Compound	Case	Theory	Remark	Result
a 2-atom Ru cluster on α-cristobalite SiO2(101) with 4.9 Si-CH3 per nm²	unreacted with the surface	GGA-PBEsol	the same calculation in r2SCAN+rVV10 missed its lab check; may include a change of the surface itself; rests on an intact structure that is metastable against reacting with the surface; its magnetic state differs between methods; the flat form isn't level	energy of the heaped or upright form less the flat-lying form 0.06 eV
scandium trialuminide	open step along [11-2] on the (111) surface, L12 structure, unreconstructed, one layer high, from the vicinal (132) surface with terraces 5.8 Å wide, lowest-energy edge termination in PBEsol at midway chemical potentials, whose least coordinated atom is Sc with 6 neighbours, with 0.33 more Sc atoms per period than the crystal and its terraces would have, mean over the Al atoms with 10 neighbours within 3.46 Å	GGA-PBEsol	-	displacement u$_{⊥}$ from the bulk lattice site (normal to the vicinal plane, positive outwards) 0.12 Å; average bond length change relative to bulk 0.3 %